Within transition-state theory on rev-vdW-DF2//r2SCAN+rVV10, the reaction O-H* + Ru(EtCp)2 → O-Ru(EtCp)* + EtCpH (Ru(EtCp)2 = bis(ethylcyclopentadienyl)ruthenium) at a full inhibitor layer of butyl(dimethylamino)dimethylsilane (bound by SiMe2(nBu)(NMe2) + H* → SiC6H15* + C2H7N; 2.1 per nm²) on non-crystalline SiO2 with 4.1 surface OH groups per square nanometer (1.45 nm² periodic slab, gas held at 10 Pa) (remark: not checked against measurements; one patch of a glass that a learned potential made; the separated products may be too high; the slab has a lower form; with estimated vibrations) is found to have a −kB d ln k_des/d(1/T) of the gaseous product at 250 °C of 0.70 eV and a lg(k_des/s⁻¹) for gaseous product desorption, T = 250 °C of 11.0.

A Zn atom (neighbours O at 1.87, 1.90 and 1.94 Å; nearest metal Ga at 3.12 Å; 3.5 Å from the defect) at interstitial H (charge +1; as a hydroxyl; nearest metals Zn at 2.5 Å, In at 2.7 Å, Ga at 3.2 Å, Ga at 3.4 Å and Zn at 3.5 Å) in low-density amorphous InGaZnO4 (5.24 g/cm³) was studied in DFT (r2SCAN) (remark: such values missed their lab check; a learned potential made the glass), where its ⁶⁷Zn quadrupole coupling constant (C_Q) equals 50.8 MHz and its η (EFG) equals 0.17.

4-atom Co cluster on the Ru(0001) surface (lowest-energy geometry found, no chemical reaction with the support) was studied in r2SCAN+rVV10 (remark: this method missed its lab check; the program warned about an electronic state), where its Eb = [n E_adatom/slab − E_cluster/slab − (n − 1) E_slab]/n equals 0.32 eV, its E_(N−1) + E1 − EN (adsorbed clusters and isolated adatom) equals 0.50 eV, its binding energy per atom relative to free atoms (positive = bound) equals 4.34 eV and its energy cost of dividing into two surface-bound clusters with 2 and 2 atoms equals 0.87 eV.

The reaction Ga(CH3)3(g) + H* → Ga(CH3)2* + CH4(g) (exchange with a surface group; the two bonds swap partners) at a surface Si atom on hydrogen-terminated Si(110) surface (cell area 1.25 nm²) was studied in transition-state theory on rev-vdW-DF2//r2SCAN+rVV10 (remark: not checked against measurements), where its log10(k/s⁻¹) from the adsorbed state at 800 °C equals 6.2 and its log10(k/s⁻¹) from the adsorbed state at 1000 °C equals 7.1.